Simulation summary

Task: estimate the r²SCAN on r²SCAN+rVV10 geometries result for a Cl atom (in AlCl2; bonded to Al, and to Al of the surface) of reacted AlCl3 (split into AlCl2 (on Al and N) and Cl (on Al)) on clean AlN(10-10) slab (surface coverage 1.08 nm⁻²) (remark: other products may be lower).
Answer: Bader charge of Cl (ground state) -0.83 e, Bader charge of Cl (with the core hole, counting its charge) -0.05 e and adsorbate's gain of Bader electrons with the core hole (which overstates the charge transfer) 0.19

Q: What does transition-state theory on optB88-vdW//r²SCAN+rVV10 give for the reaction Mo(MeCp)(CO)2(NO) → Mo(MeCp)(CO)2* + NO* (Mo(MeCp)(CO)2(NO) = dicarbonyl(methylcyclopentadienyl)(nitrosyl)molybdenum) on TiN (100), bare (1.16 nm² supercell, gas pressure 10 Pa) (remark: r2SCAN+rVV10 missed its lab check on sticking probabilities; a structure isn't fully relaxed; with estimated vibrations)?
A: The log10 of the rate constant of the reaction from the adsorbed state in s⁻¹ (250 °C) is -2.3.

Q: What does ωB97M-V//ωB97X-D3(BJ) give for the gas-phase ion-pair formation e⁻ + ZnMe(dmae) → Zn(dmae)⁺ + CH3⁻ + e⁻ (dmae: 2-dimethylaminoethoxo) (remark: not checked against measurements)?
A: The thermochemical threshold energy at 0 K is 9.73 eV.

Task: estimate the RPBE//rev-vdW-DF2 result for cubic Co1 P3 (Im-3) (remark: not checked against measurements).
Answer: harmonic free energy of formation at 200 °C (from solid Co and black phosphorus) -0.459 eV/atom, harmonic free energy of formation at 300 °C (from solid Co and black phosphorus) -0.452 eV/atom and harmonic free energy of formation at 400 °C (from solid Co and black phosphorus) -0.444 eV/atom